Compound	Symmetry	Case	Functional	Remark	Result
CaAuAs	P63mc	(11-20) surface, 8.8 Å film	HISS	doubtful: it includes the strain energy of another functional's geometry	surface energy 0.8 J/m2
BaPbZr2O6	Cm	H substituting for O (site 4 of 4), 1 in 18	MACE-MPA-0+D3(BJ) (machine-learned potential)	doubtful	substitution energy 4.2 eV
rhombohedral HfNb4MoN6	R3	W-on-Hf substitution (WHf), 1 in 4	MACE-MPA-0 (machine-learned potential)	-	substitution energy 3.5 eV
Co2B	I4/mcm	(100) surface, 4.9 Å film	HISS	-	density of states within about 0.2 eV of the Fermi level 0.080 states/eV per atom; spin polarisation near the Fermi level 99.94 %; largest spin moment on one atom 1.784 μB
layered perovskite Sr2RuO4	-	-	HSEsol	-	density of states within about 0.4 eV of the Fermi level 0.355 states/eV per atom
Rb2H2SeO2Cl4	Cmc21	neutral Li interstitial, 44-atom cell, from the pure elements	DFT-HSE06	doubtful: it includes the strain energy of another functional's geometry	formation energy -1.7 eV
orthorhombic Ca2Hf3ZrIr4	C222	-	DFT-HSE06	-	density of states within about 0.4 eV of the Fermi level 0.492 states/eV per atom
rhombohedral FrCrSe2(11-20)	R-3m	3.9 Å film	r²SCAN+SOC	-	magnetic moment 0.8 μB/atom
monoclinic Cs2SrSn2S4	C2/m	-	DFT-PBEsol	-	volume 31 Å³/atom
TiRu3P2	Pmc21	(010) surface, 13.6 Å film	vdW-DF3-opt2	-	density of states within about 0.2 eV of the Fermi level 0.506 states/eV per atom
Fe	P6/mmm	-	DFT-PBEsol	doubtful	spin polarisation near the Fermi level 21.63 %
monoclinic Rb2Ba3Cu2Sb2S10	C2/m	-	DFT-r2SCAN	-	calculated widest gap near the Fermi level 1.570 eV; calculated gap between filled and empty levels 1.570 eV
NaLaTiO4	P4/nmm	(100) surface, 7.5 Å film	r²SCAN+D3(BJ)	-	ionization potential 5.2 eV
orthorhombic GeSi11	C222	Bi-on-Ge substitution (BiGe), 1 in 4	r²SCAN+rVV10	doubtful: it includes the strain energy of another functional's geometry	substitution energy 1.7 eV
monoclinic BaCF(010)	C2/m	4.3 Å film	r²SCAN+rVV10	-	electron affinity 1.1 eV
Na2CrMoO4	P2/m	-	DFT-r2SCAN	doubtful	lattice constant a 5.308 Å; lattice constant b 2.970 Å; lattice constant c 5.668 Å
FeCo3Pd2	P3m1	(11-20) surface, 6.5 Å film	DFT-HSE06	-	magnetic moment 1.7 μB/atom
Ga6As5Sb	Pmm2	neutral Ga interstitial, 24-atom cell, from the pure elements	DFT-PBEsol	doubtful	formation energy 2.0 eV
monoclinic TaPd7	C2/m	Li-on-Pd substitution (LiPd) (next to 8 Pd and 4 Ta), 1 in 28	PET-MAD-S 1.6 (machine-learned potential)	-	substitution energy 0.2 eV
Bi2Pd	Fm-3m	(110) surface, 11.9 Å film	DFT-PBEsol	-	surface energy 0.6 J/m2
tetragonal Cr5Ir(110)	P4/mmm	4.0 Å film	DFT-PBEsol	doubtful	surface energy 3.1 J/m2
Sc3RhGa2	P4/mmm	-	PET-OMAD-S (machine-learned potential)	-	formation energy -0.8 eV/atom
Mg3In2Ga	-	film with its surfaces parallel to the (010) planes, about 14 Å thick ({110} on the underlying tetragonal axes), with Ge for the outermost Ga	DFT-PBEsol	doubtful	work function 3.8 eV
tetragonal CdSn4Se5	I4	neutral vacancy on the Se sublattice (VSe) (next to 1 Cd and 5 Sn), 30-atom cell, from the pure elements	vdW-DF-cx	doubtful: it includes the strain energy of another functional's geometry	formation energy 1.9 eV